{"formula": "CaYIr2Ga", "sg": "Imm2", "xc": "HISS", "atomic volume [Å^3/atom]": 20.1}
{"formula": "BaCaNi2Ru2Ge4", "sg": "C222, orthorhombic", "xc": "AM05", "average DOS within approximately ±0.2 eV of the Fermi level [states/eV per atom]": 0.425}